DFT results

According to DFT-LDA, a neutral Se antisite on the Mo site (SeMo) (site 2 of 3) in ordered W₀.₂₅Mo₀.₇₅Se₂ (Pmm2, no. 25) (supercell size: 24 atoms, reference: pure elements) (remark: doubtful: it includes the strain energy of another functional's geometry) has a formation energy E_f of 5.1 eV.

At the GGA-PBE level, a neutral missing Cd atom (VCd) in CdO₄SiZn (I2₁2₁2₁, no. 24) (supercell size: 28 atoms, reference: pure elements) (remark: doubtful: it includes the strain energy of another functional's geometry) shows a formation energy E_f of 5.5 eV.

According to GGA-PBEsol, the neutral Ag self-interstitial (Agᵢ) in Ag₃Br₂I (P3̄m1, no. 164) (supercell size: 24 atoms, reference: pure elements) (remark: doubtful: it includes the strain energy of another functional's geometry) has a formation energy E_f of 1.0 eV.

At the WC level, GeSiW (100) (I4mm, no. 107) (thickness t = 8.2 Å) shows a near-Fermi-level density of states (DOS, window half-width ≈ 0.2 eV) of 0.552 states/eV per atom.